[PET-OMAD-S (machine-learned potential)] rhombohedral Al2As7B3Ga2 [#160], biaxially strained by +3% in the (0001) plane, cell otherwise fixed: energy relative to the unstrained cell = 19.10 meV/atom, mean in-plane stress, positive in tension = 5.164 GPa
[DFT-r2SCAN] HgZnSSe [R3m], +3% biaxial strain in the (0001) plane (remark: without LO-TO splitting): highest zone-center phonon frequency = 263 cm-1
[PBEsol+DMFT] kotulskite (PdTe) [P63/mmc]: largest lasting moment of a d shell in the paramagnet = 0.032 μB, largest instantaneous moment of a d shell = 0.746 μB, mass enhancement of the quasiparticles = 1.032
[DFT-r2SCAN] B2 CoGa [#221], ε_biax = -0.75% in the (111) plane: computed band gap = 0.00 eV
[DFT-HSE06] HgZn4S2Se3 [R3m], -2.4% biaxial strain in the (10-10) plane: lattice constant a = 4.062 Å, lattice constant c = 48.17 Å, density = 5.657 g/cm³, mean distance to the nearest neighbour = 2.393 Å, shortest distance from Zn to its first shell of neighbours = 2.315 Å, longest distance from Zn to its first shell of neighbours = 2.461 Å
[DFT (LDA)] R-Nb2O5, ε_biax = +1.5% in the (100) plane (remark: doubtful): hole mass (harmonic mean over directions) = 1.949 m_e
[PET-OMat-S (machine-learned potential)] monoclinic Au2Ga2Ni3 [#12], using the Pd3Au2Ga2 cell parameters: shear modulus (Hill average) = 12.17 GPa, Young's modulus (Hill average) = 33.77 GPa, Poisson's ratio (Hill average) = 0.387, longitudinal speed of sound in a polycrystal = 2.561 km/s, transverse speed of sound in a polycrystal = 1.098 km/s, elastic Debye temperature = 144.6 K
[DFT-PBEsol] orthorhombic Ga2InN6Y3 [#38]: volume = 14.7 Å³/atom
[DFT-r2SCAN] CdIn2SnAs3P [Cm], Cm order with 67% unlike pairs: lattice constant a = 8.598 Å, lattice constant b = 8.589 Å, lattice constant c = 7.371 Å, density = 5.370 g/cm³, mean distance to the nearest neighbour = 2.580 Å
[AM05] orthorhombic Ca2O3Ta [#71], at p = 4 GPa: density of states within about 0.2 eV of the Fermi level = 0.372 states/eV per atom
[DFT-HSE06] monoclinic Br2Cl2In2Pb [#12]: computed smallest direct gap = 2.379 eV
[DFT-r2SCAN] cubic Cu6LuS8 [#225]: density of states within about 0.4 eV of the Fermi level = 0.351 states/eV per atom, shear modulus (Hill average) = 16.95 GPa, Young's modulus (Hill average) = 47.11 GPa, elastic constant C11 = 98.71 GPa, elastic constant C12 = 57.19 GPa, elastic constant C44 = 14.80 GPa
[DFT-HSE06] trigonal PbSe2Te4Zn5 [#156]: computed band gap = 0.79 eV
[DFT-PBEsol] tetragonal IrMn [#123], shear strain of +3.6% between the [110] and [001] directions: density of states within about 0.4 eV of the Fermi level = 0.989 states/eV per atom, largest spin moment on one atom = 2.021 μB, energy relative to the unstrained cell = 11.98 meV/atom, shear stress = 8.428 GPa
[PET-OMat-S (machine-learned potential)] monoclinic AgCuGeHgSe4 [#5]: volume = 25.7 Å³/atom
[mTASK] Na2SrSe2 [P-3m1], -2% biaxial strain in the (11-20) plane: hole mass (harmonic mean over directions) = 1.167 m_e
[MACE-MPA-0 (machine-learned potential)] trigonal Cs2I6NaV [#164]: elastic constant C44 = 2.95 GPa, Poisson's ratio (Hill average) = 0.245, longitudinal speed of sound in a polycrystal = 1.891 km/s, transverse speed of sound in a polycrystal = 1.099 km/s, elastic Debye temperature = 101.9 K
[DFT-PBEsol] rhombohedral Co3GeRuSi3 [#146], ε_biax = -2% in the (0001) plane: lattice constant a = 6.225 Å, lattice constant c = 8.066 Å, density = 8.000 g/cm³, mean distance to the nearest neighbour = 2.312 Å, shortest distance from Co to its first shell of neighbours = 2.298 Å, longest distance from Co to its first shell of neighbours = 2.873 Å
[MS2] tetragonal Pb2Ru2Sr [#139]: density of states within about 0.2 eV of the Fermi level = 0.575 states/eV per atom
[DFT-r2SCAN] orthorhombic B4C2CoIr3La2 [#21]: formation energy = -0.59 eV/atom
[DFT-PBEsol] tetragonal AsNi5Zr [#123]: volume = 12.9 Å³/atom
[MACE-MPA-0 (machine-learned potential)] orthorhombic CrNi2Rh [#22]: volume = 12.1 Å³/atom
[DFT-PBEsol] hexagonal La3Sb5Sc [#193]: computed band gap = 0.00 eV
[DFT-HSE06] tetragonal Co2NiPtSi2 [#115]: formation energy = -0.29 eV/atom